Simulation summary

Compound	Space group	Case	Method	Remark	Mean outward shift of the defect site's first shell of neighbours [Å]	Largest shift of a host atom [Å]
Mg2V2O7 (magnesium pyrovanadate)	C2/c, #15	neutral vacancy on the O sublattice (site 1 of 4), 44-atom cell	DFT (r2SCAN)	-	-0.203	0.363
Ba2ZrTiO6	Fm-3m	neutral Ba-on-Ti antisite, 40-atom cell	DFT (r2SCAN)	-	0.270	1.661
Co8NiB2Si4	I-42m, #121	neutral vacancy on the Co sublattice, 30-atom cell	DFT-PBEsol	-	-0.036	0.176
Mn3WO6	R-3, #148	neutral vacancy on the W sublattice (site 2 of 2), 40-atom cell	DFT (r2SCAN)	not the ground state	0.330	0.500
Cu2Te (cuprous telluride)	Cmcm, #63	neutral vacancy on the Cu sublattice (10-fold site), 36-atom cell	r2SCAN+D3(BJ)	-	0.039	0.350
Na2Ti6O13 (sodium hexatitanate)	C2/m, #12	neutral vacancy on the O sublattice (site 2 of 7), 42-atom cell	DFT (r2SCAN)	-	0.199	0.478
TaNbN2	P-3m1	neutral Ta vacancy, 36-atom cell	DFT (r2SCAN)	-	0.088	0.170
Ti2AlO	P63/mmc, #194	neutral vacancy on the Ti sublattice, 32-atom cell	DFT (r2SCAN)	-	0.006	0.097
TiNbAlC	P-3m1, #164	neutral vacancy on the Nb sublattice, 32-atom cell	DFT (r2SCAN)	-	0.018	0.060
ScPd9Ag2	P4/mmm	neutral Ag vacancy, 24-atom cell	DFT (r2SCAN)	-	-0.048	0.092
Ca2Ag4ZnGa3	P-4m2, #115	neutral vacancy on the Ca sublattice, 30-atom cell	DFT (r2SCAN)	-	-0.002	0.102
InGa2AlP4	P3m1, #156	neutral vacancy on the Al sublattice, 32-atom cell	DFT (r2SCAN)	-	0.025	0.350
Ga3AlP2Sb2	Pmm2, #25	neutral Sb-on-P antisite defect (next to 2 Al and 2 Ga), 32-atom cell	DFT (r2SCAN)	-	0.198	0.205
CsSnSb	C2/m, #12	neutral vacancy on the Cs sublattice, 36-atom cell	DFT (r2SCAN)	-	0.016	0.203
Hg6SSe2Te3	P1	neutral Te vacancy (site 1 of 3), 36-atom cell	DFT-PBEsol	-	-0.463	0.900
CsPd2F5	C2/c, #15	neutral vacancy on the F sublattice (site 1 of 2), 32-atom cell	DFT (r2SCAN)	-	-0.117	0.703